First-principles data

Mo_2 cluster on a 1T-SnS2 monolayer, lowest-energy flat-lying configuration / r2SCAN+rVV10 (remark: the flat form isn't level) / shortest intracluster Mo–Mo distance: 2.24 Å / min. distance to a surface sulfur atom: 2.32 Å / net Bader charge of the cluster: 1.57 e / Hirshfeld net spin population N↑ − N↓ of the cluster: 1.3 Bohr magnetons / E_adh (vs. isolated cluster at its as-adsorbed geometry, positive if bound): 4.21 eV
AlMe3 adsorbed on amorphous HfO2 with 6.7 OH per nm², intact molecule, surface coverage 0.84 nm^-2 / r2SCAN+rVV10 (remark: not checked against measurements; one small patch, and a learned potential made the glass; a bond of the surface opens) / Ead with ½ E(Al2Me6) as the gas-phase reference: -1.16 eV
MoO2F2 + HCHO → Mo(HCOO)(OH)F2 (addition, gas phase) / ωB97M-V//ωB97X-D3(BJ) / κ_Eckart (singlet path, highest TS, 100 °C): 19 / κ_Eckart (singlet path, highest TS, 200 °C): 4.1 / κ_Eckart (singlet path, highest TS, 300 °C): 2.4 / κ_Eckart (singlet path, highest TS, 400 °C): 1.8
nearest-neighbor N_S–N_S pair on opposite sides of a free-standing 2H-WS2 monolayer / r2SCAN+rVV10 / equilibrium charge state at midgap: 0.00 e
gas-phase dissociation Zr(NEt2)2 → Zr(NEt2) + NEt2 / ωB97M-V//ωB97X-D3(BJ) (remark: not checked against measurements; a ground state's spin is unsure; spin-contaminated) / ΔE_diss(0 K): 3.78 eV
the reactant complex of the gas-phase ligand exchange ZnCl2 + SiH3N(CH3)2 → Zn(N(CH3)2)Cl + SiH3Cl, singlet / r2SCAN-D4//ωB97X-D3(BJ) (remark: not checked against measurements) / H(298 K) − ΣH(free reactants, 298 K): -92.0 kJ mol⁻¹
hydroxylated α-cristobalite SiO2(101) (single silanols, 4.9 OH/nm²), reaction O-SiH2I* + H → O-SiHI* + H2 (hydrogen abstraction by a radical; following O-H* + SiH2I2 → O-SiH2I* + HI; the grafted Si is bonded to one O of the surface), computational cell spanning 1.63 nm^2 / HSE06-D3(BJ)//r2SCAN+rVV10 with a ωB97M-V cluster correction (remark: not checked against measurements) / E_rxn (non-interacting reactants to non-interacting products): -0.58 eV / ΔE (separated reactants → adsorbed products, before desorption): -0.69 eV / ΔE for desorption of the volatile product: 0.10 eV
TiN(100) (clean surface), reaction Ru(dmbd)(CO)3 → Ru(CO)3* + dmbd* (Ru(dmbd)(CO)3 = tricarbonyl(2,3-dimethylbutadiene)ruthenium) at a full inhibitor layer of butylphosphonic acid (bound by BuPO3H2 → PC4H10O3* + ½ H2; 5.6 per nm²), 1.78 nm² supercell, gas pressure 10 Pa / transition-state theory on rev-vdW-DF2//r2SCAN+rVV10 (remark: not checked against measurements; a structure isn't fully relaxed; a surface atom is drawn up, over an unknown barrier; from a constrained structure, not a true saddle; its electronic state is in doubt; the final products' energy is unknown; the inhibitors move aside, over an unknown barrier; with estimated vibrations) / log10(r_net / s⁻¹) per site at 150 °C, competing reactions neglected: -116.8 / log10(r_net / s⁻¹) per site at 250 °C, competing reactions neglected: -95.1 / log10(r_net / s⁻¹) per site at 350 °C, competing reactions neglected: -80.4
amorphous indium gallium zinc oxide with an atomic ratio of In:Ga:Zn = 4:1:1, Ga atom (bonded to 4 O at 1.83 to 1.92 Å), defect-free, melt-quenched sample 4 / r2SCAN with semicore states (remark: such values missed their lab check; a learned potential made the glass) / C_Q (e²qQ/h) of ⁷¹Ga: 30.2 MHz
gas-phase reaction AlH2(CH3) → AlH(CH2) + H2 / PBE0-D3(BJ) (remark: the same calculation in ωB97M-V missed its lab check on main-group barriers) / single-step activation enthalpy at 298 K: 282.1 kJ mol⁻¹ / transition-state entropy relative to reactants at 298 K and 1 bar, one step: -12 J/(mol K)
surface reaction MoI4* + H* → MoI3* + HI* on the Si-terminated Mo5Si3(110) surface / rev-vdW-DF2 (remark: this method puts whole depositions too far uphill) / reaction energy with each species adsorbed separately: -0.37 eV
wurtzite GaN with Mg on 4.17% of the cation sites and Zr on 4.17% of the cation sites, stress-free, one quasi-random Ga44Mg2Zr2N48 cell / LDA (remark: the same calculation in HSE06 missed its lab check) / calculated band gap (counting any defect levels): 2.13 eV
C (space group Fd-3m), Cu in an interstitial position (Cu_i), charge state +1 / r2SCAN + T-matrix (remark: not checked against measurements; rough, as a distortion around the defect is nearly unstable) / phonon frequency at the scattering resonance: 1.9 THz
Ga-Y co-doped wurtzite AlN with 8.33% Ga and 8.33% Y on the cation sites, no applied stress, one SQS realization with cell contents Al40Ga4Y4N48 / r2SCAN+rVV10 / mean basal-plane Born effective charge of N (⊥ c): -2.62 e / mean Born dynamical charge of N along [0001] or [001] (c axis): -2.75 e
borophosphosilicate glass (BPSG) with 3 B and 2 P atoms per 14 Si atoms (Si28B6P4O75 cell), one HF molecule, lowest-energy interstitial site of one cell, centre 2.52 Å from the nearest pristine host atom, shortest contact with the host H···O 1.61 Å / r2SCAN on r2SCAN+rVV10 geometries (remark: not checked against measurements; the glass is a bond-switching model; for the intact gas, which may also react with the glass) / incorporation energy relative to the isolated gas species (negative if bound): -0.59 eV
alpha-Al2O3 (space group R-3c), As on Al's site, charge -3, spin 1/2, about C1 symmetry, nucleus: Al with 6 O at 1.83 to 1.98 Å, 4.56 Å from the atom with the most spin / PBEsol on HSE06 geometries (remark: this charge is never the stable one; the isotropic part lacks core polarization) / isotropic component of the aluminum-27 hyperfine interaction: 31.6 MHz / axial part b of the aluminum-27 hyperfine interaction (A∥ = A_iso + 2b): 1.39 MHz
aqueous [Ru(OH)4(H2O)2], octahedral, triplet / B3LYP-D4/C-PCM with 12 explicit outer waters / average Ru–O(hydroxide) bond length: 1.960 Å / average Ru–OH₂ bond length: 2.096 Å / mean number of H-bonds donated by the solute to the outer waters: 7 / avg. no. of H-bonds accepted from outer H₂O: 6.5
clean Si(001)-2×1, reaction GeH4(g) → GeH3* + H* (dissociative adsorption) at neighbouring atoms of two dimers in one row (bare Ge and bare Ge), 2.36 nm² cell / transition-state theory on RPBE//r2SCAN+rVV10 (remark: r2SCAN+rVV10 missed its lab check on barriers; a state with two lone dangling bonds may have a lower, spin-polarized form) / log₁₀ of the rate of crossing the barrier from the gas, per free site, in s⁻¹, at p = 1 Torr and T = 400 °C: -2.1 / log₁₀ of the rate of crossing the barrier from the gas, per free site, in s⁻¹, at p = 1 Torr and T = 600 °C: -0.9 / log₁₀ of the rate of crossing the barrier from the gas, per free site, in s⁻¹, at p = 1 Torr and T = 800 °C: -0.1 / log₁₀ of the rate of crossing the barrier from the gas, per free site, in s⁻¹, at p = 1 Torr and T = 1000 °C: 0.5
InGaZnO4 (R3m) with Ge on 11.1% of the Zn sites (1.4×10²¹ cm⁻³), crystal with Ga and Zn in separate layers, periodic array of neutral dopants, at the undoped r2SCAN lattice, no spin-orbit coupling / LAK on r2SCAN geometries (remark: the same calculation in HSE06 missed its lab check) / Moss–Burstein shift from rigid-band filling of the pure host to the same electron concentration: 1.854 eV / optical mass m_opt of the unperturbed host bands filled to the same electron concentration: 0.627 m0 / unscreened intraband plasma energy ħω_p of the dopant-free host with the Fermi level rigidly shifted to the same electron density: 2.45 eV
otherwise H-terminated 4H-SiC(11-20), reaction CH3* + H* → CH4(g) (recombinative desorption) at two bonded surface atoms (Si-CH3 and C-H), 1.07 nm² simulation cell / r2SCAN+rVV10 (remark: this method missed its lab check on barriers) / activation energy: 3.46 eV / Ea,rev (from adsorbed products): 0.90 eV
AlSb (space group F-43m), coherent twin boundary on (111), a rotation twin, under 2% compressive biaxial strain in the plane, repeated every 36 Å / HSE06 on r2SCAN geometries (remark: not checked against measurements) / calculated band gap of the perfect crystal: 1.582 eV
Al(CH3)2Cp adsorbed on Al-terminated θ-CuAl2(001) / RPBE//rev-vdW-DF2 (remark: the same calculation in rev-vdW-DF2 missed its lab check) / formation energy (against Al(CH3)2Cp(g)): 0.44 eV / formation energy relative to Al(s), CH4(g) and H2(g): 8.25 eV
InGaZnO4 (space group P2/m), Al on Ga's site next to Zn on Ga's site, Ga and Zn ordered in rows, charge 0, spin 1/2, about Cs symmetry, nucleus: Al with 5 O at 1.81 to 1.93 Å, part of the defect, 1.84 Å from the atom with the most spin / r2SCAN on HSE06 geometries (remark: the isotropic part lacks core polarization) / isotropic component of the aluminum-27 hyperfine interaction: -21.9 MHz / axial part b of the aluminum-27 hyperfine interaction (A∥ = A_iso + 2b): 0.67 MHz
ZrO2 in the antipolar orthorhombic phase, space group Pbca (No. 61), epitaxially strained to the (111) plane of the polar phase at +3% biaxial strain, in its own lowest-energy orientation / HSE06 on r2SCAN+rVV10 geometries (remark: not checked against measurements) / calculated band gap: 5.23 eV